Simulation summary

## hexagonal Mn-Ga-In compound MnGa2In6 (space group P-62m)
HSE12 results
mean atomic volume: 23.8 Å^3/atom

## Ga4In2N2SbAs3 (space group P1)
vdW-DF3-opt2 results
remark: doubtful: it includes the strain energy of another functional's geometry
E_f: -0.16 eV per atom

## orthorhombic Cd3Zn2Se2Te3 (space group Imm2), +2% isotropic strain within the (010) plane
HLE16 results
calculated lowest direct band-gap energy E_dir: 1.402 eV

## HgMg2S2Te (space group P3m1)
PET-MAD-S 1.6 (machine-learned potential) results
mean atomic volume: 26.9 Å^3/atom

## Ti2CN (space group Pmmn)
DFT-r2SCAN results
E_f: -1.54 eV per atom

## cubic Hf4Ir4BiSb3 (hafnium iridium bismuth antimonide) (space group P-43m)
r2SCAN+rVV10 results
harmonic average of the effective mass of holes over crystal directions: 0.248 m0
ΔE_mix vs. F-43m HfIrSb and F-43m HfIrBi: 2.333 meV per atom

## hexagonal Cs2NaP (cesium sodium phosphide) (space group P63/mmc)
SevenNet-l3i5 (machine-learned potential) results
C44: 9.75 GPa
max. Γ phonon freq. (computed cell): 180.1 cm^-1
Hill-averaged Poisson ratio: 0.258
speed of sound (longitudinal, polycrystalline): 2.868 km/s
speed of sound (shear waves, polycrystal): 1.637 km/s
Debye temperature from elastic wave velocities: 160.0 K

## orthorhombic InGa4Sb3Te3 (space group Pmm2)
optB88-vdW results
remark: doubtful: it includes the strain energy of another functional's geometry
ΔE_mix vs. Pmm2 Ga5Sb3Te3 and Pmm2 In5Sb3Te3: 13.74 meV per atom

## cubic AuCoP (gold cobalt phosphide) (space group F-43m)
HSE12s results
near-Fermi-level density of states (DOS, window half-width ≈ 0.2 eV): 0.348 states/eV per atom
spin polarization near E_F: -6.16 %
maximum site-projected spin moment: 2.022 μB

## monoclinic Ti-Ta-Al compound TiTaAl6 (space group C2/m)
DFT-r2SCAN results
length of lattice vector a: 9.375 angstrom
lattice constant b: 3.823 angstrom
lattice parameter c: 7.650 angstrom
density: 5.185 g/cm^3
average nearest-neighbor distance: 2.699 angstrom
conventional-cell β: 114.1 °

## rhombohedral TlAsF6 (space group R-3), +3% (11-20) biaxial strain, out-of-plane dimension fixed
PET-OMat-S (machine-learned potential) results
E(ε) − E(0): 2.542 meV per atom
half-trace of the in-plane stress tensor (compression negative): 0.755 GPa

## tetragonal CaCdSi (calcium cadmium silicide) (space group P4/nmm), constrained to the CaMgSi lattice
DFT-HSE06 results
near-Fermi-level density of states (DOS, window half-width ≈ 0.2 eV): 0.141 states/eV per atom